DFT results

Formula; Symmetry; Method; Result
(H5O2)(Cl2)Cl; P2/m, no. 10; r2SCAN+D4; net spin moment 0.00 Bohr magnetons per atom
BaCaI3 (barium calcium iodide); Cmc21, no. 36; DFT-HSE06; calculated lowest direct bandgap 1.27 eV
Li2FeSiO4; I-42m, no. 121; r2SCAN+U; "ρ_calc 3.27 g cm⁻³; signed distance to the hull of all other phases (positive above) 16 meV/atom"
Ti2BS; P63/mmc, no. 194; DFT-PBE; formation energy -1.10 eV per atom